Relaxed structures from a DFT study of CCHCHCHC adsorbed on Al/Cu-terminated θ-CuAl2(101)

They can include metastable forms and reference structures, such as a clean host or a free molecule. Learned potentials proposed many of the starting structures, and made any amorphous part.

A slab (Al48C5Cu24H3), relaxed in rev-vdW-DF2 with the first 30 atoms held:
80
Lattice="12.0884 0 0 -3.0221 11.6434 0 0 0 22.5" pbc="T T F"
Al 3.979 2.763 6
Al 10.023 2.763 6
Al 0.957 6.644 6
Al 7.001 6.644 6
Al -2.065 10.525 6
Al 3.979 10.525 6
Cu 0 1.254 6.348
Cu 6.044 1.254 6.348
Cu 3.022 5.135 6.348
Cu 9.066 5.135 6.348
Cu 0 9.016 6.348
Cu 6.044 9.016 6.348
Al 0.957 3.626 6.696
Al 7.001 3.626 6.696
Al 3.979 7.507 6.696
Al 10.023 7.507 6.696
Al 0.957 11.388 6.696
Al 7.001 11.388 6.696
Al 2.065 1.235 7.896
Al 8.11 1.235 7.896
Al -0.957 5.116 7.896
Al 5.088 5.116 7.896
Al 2.065 8.997 7.896
Al 8.11 8.997 7.896
Cu 3.022 3.607 8.244
Cu 9.066 3.607 8.244
Cu 0 7.488 8.244
Cu 6.044 7.488 8.244
Cu 3.022 11.369 8.244
Cu 9.066 11.369 8.244
Al 5.083 2.089 8.592
Al 11.114 2.089 8.569
Al 2.079 5.979 8.595
Al 8.072 5.96 8.578
Al 5.082 9.843 8.605
Al -0.954 9.853 8.612
Al 0.964 3.578 9.733
Al 7.013 3.576 9.739
Al 10.029 7.422 9.735
Al 4.005 7.466 9.833
Al 0.997 11.35 9.758
Al 7.016 11.353 9.762
Cu 3.005 2.04 10.135
Cu 0.002 5.939 10.14
Cu 3.025 9.794 10.142
Cu 9.052 2.031 10.154
Cu 6.017 5.921 10.158
Cu 9.052 9.793 10.151
Al 0.971 0.492 10.507
Al 7.012 0.499 10.469
Al 3.998 4.352 10.473
Al 10.039 4.385 10.479
Al 0.99 8.268 10.536
Al 6.911 8.259 10.503
Al 11.144 2.066 11.572
Al 2.027 5.811 11.628
Al 8.056 5.833 11.636
Al 5.04 1.977 11.681
Al -1 9.761 11.722
Cu 3.022 0.445 12.024
Cu 0.023 4.323 12.025
Cu 6.052 4.277 12.021
Cu 9.096 8.117 11.98
Al 4.784 9.895 12.015
Cu 9.132 0.569 12.104
Cu 2.988 8.069 12.192
Al 1.709 2.574 12.33
Al 7.736 2.594 12.326
Al 7.82 10.199 12.274
Al 1.734 10.434 12.335
Al 4.642 6.261 12.391
Al -1.369 6.359 12.353
C 6.193 10.588 13.28
C 3.265 9.732 13.358
C 3.525 9.892 14.723
C 5.936 10.589 14.664
C 4.748 10.249 15.324
H 6.761 10.88 15.331
H 2.685 9.792 15.428
H 4.756 10.324 16.414

A slab (Al48C5Cu24H3), relaxed in rev-vdW-DF2 with the first 30 atoms held:
80
Lattice="12.0884 0 0 -3.0221 11.6434 0 0 0 22.5" pbc="T T F"
Al 3.979 2.763 6
Al 10.023 2.763 6
Al 0.957 6.644 6
Al 7.001 6.644 6
Al -2.065 10.525 6
Al 3.979 10.525 6
Cu 0 1.254 6.348
Cu 6.044 1.254 6.348
Cu 3.022 5.135 6.348
Cu 9.066 5.135 6.348
Cu 0 9.016 6.348
Cu 6.044 9.016 6.348
Al 0.957 3.626 6.696
Al 7.001 3.626 6.696
Al 3.979 7.507 6.696
Al 10.023 7.507 6.696
Al 0.957 11.388 6.696
Al 7.001 11.388 6.696
Al 2.065 1.235 7.896
Al 8.11 1.235 7.896
Al -0.957 5.116 7.896
Al 5.088 5.116 7.896
Al 2.065 8.997 7.896
Al 8.11 8.997 7.896
Cu 3.022 3.607 8.244
Cu 9.066 3.607 8.244
Cu 0 7.488 8.244
Cu 6.044 7.488 8.244
Cu 3.022 11.369 8.244
Cu 9.066 11.369 8.244
Al 5.079 2.083 8.594
Al 11.118 2.092 8.573
Al 2.035 5.946 8.569
Al 8.09 5.967 8.58
Al -0.98 9.846 8.62
Al 5.069 9.839 8.605
Al 7.035 3.548 9.736
Al 0.957 3.582 9.748
Al 3.984 7.397 9.737
Al 10.01 7.445 9.777
Al 0.981 11.332 9.755
Al 7.021 11.334 9.754
Cu 2.997 2.048 10.095
Cu 9.064 2.038 10.131
Cu 6.031 5.886 10.119
Cu 3.013 9.749 10.149
Cu 8.998 9.769 10.13
Cu -0.016 5.989 10.194
Al 7.072 0.427 10.484
Al 0.963 0.51 10.479
Al 4.042 4.29 10.457
Al 10.044 4.374 10.47
Al 6.748 8.303 10.622
Al 0.935 8.298 10.746
Al 11.119 2.029 11.621
Al 2.08 5.786 11.557
Al 8.018 5.789 11.607
Al 5.038 1.908 11.67
Cu 2.984 0.515 11.997
Cu 9.169 0.482 12.033
Cu 6.086 4.179 12
Cu 0.012 4.326 12.029
Cu 3.237 8.01 12.004
Cu 8.895 8.107 12.02
Al -1.411 9.931 11.956
Al 4.896 10.01 12.196
Al 7.737 2.467 12.347
Al 1.687 2.579 12.337
Al 1.789 10.513 12.311
Al 4.733 6.155 12.38
Al -1.488 6.325 12.361
Al 7.699 10.279 12.357
C 0.285 9.143 12.544
C 3.298 9.671 13.293
C 0.405 8.471 13.811
C 2.911 8.639 14.173
H -0.51 8.111 14.309
C 1.577 8.223 14.514
H 3.697 8.13 14.754
H 1.488 7.609 15.415

A slab (Al48C5Cu24H3), relaxed in rev-vdW-DF2 with the first 30 atoms held:
80
Lattice="12.0884 0 0 -3.0221 11.6434 0 0 0 22.5" pbc="T T F"
Al 3.979 2.763 6
Al 10.023 2.763 6
Al 0.957 6.644 6
Al 7.001 6.644 6
Al -2.065 10.525 6
Al 3.979 10.525 6
Cu 0 1.254 6.348
Cu 6.044 1.254 6.348
Cu 3.022 5.135 6.348
Cu 9.066 5.135 6.348
Cu 0 9.016 6.348
Cu 6.044 9.016 6.348
Al 0.957 3.626 6.696
Al 7.001 3.626 6.696
Al 3.979 7.507 6.696
Al 10.023 7.507 6.696
Al 0.957 11.388 6.696
Al 7.001 11.388 6.696
Al 2.065 1.235 7.896
Al 8.11 1.235 7.896
Al -0.957 5.116 7.896
Al 5.088 5.116 7.896
Al 2.065 8.997 7.896
Al 8.11 8.997 7.896
Cu 3.022 3.607 8.244
Cu 9.066 3.607 8.244
Cu 0 7.488 8.244
Cu 6.044 7.488 8.244
Cu 3.022 11.369 8.244
Cu 9.066 11.369 8.244
Al 5.049 2.059 8.572
Al 11.138 2.089 8.601
Al 2.046 5.967 8.606
Al 8.082 5.963 8.623
Al -0.969 9.847 8.571
Al 5.08 9.863 8.567
Al 6.997 3.537 9.731
Al 0.969 11.322 9.73
Al 7.01 11.319 9.736
Al 0.967 3.6 9.778
Al 3.988 7.478 9.752
Al 10.045 7.469 9.767
Cu 9.034 2.036 10.127
Cu 3.027 9.83 10.11
Cu 9.066 9.791 10.128
Cu 3.004 2.055 10.176
Cu -0.019 5.941 10.161
Cu 5.976 5.912 10.18
Al 0.993 0.424 10.467
Al 7.046 0.471 10.464
Al 9.909 4.435 10.477
Al 1.012 8.28 10.469
Al 7.028 8.274 10.483
Al 3.956 4.337 10.632
Al 5.087 1.907 11.598
Al 11.06 1.89 11.569
Al 5.096 9.772 11.634
Al -0.994 9.715 11.67
Al 8.035 5.977 11.755
Cu -0.206 4.2 11.93
Cu 3.043 0.387 11.998
Cu 9.088 0.404 12.021
Cu 6.206 4.267 12.004
Cu 9.069 8.234 12.044
Cu 3.12 8.321 12.015
Al 1.722 6.278 12.127
Al 1.595 2.421 12.267
Al 4.649 6.419 12.344
Al 1.689 10.303 12.337
Al 7.756 10.328 12.325
Al 7.707 2.416 12.373
C 3.205 4.979 12.45
Al -1.305 6.624 12.471
C 0.226 5.719 13.313
C 2.94 4.064 13.501
H 3.772 3.456 13.898
C 0.417 4.5 13.987
C 1.692 3.762 14.112
H -0.391 4.057 14.589
H 1.734 3.05 14.946
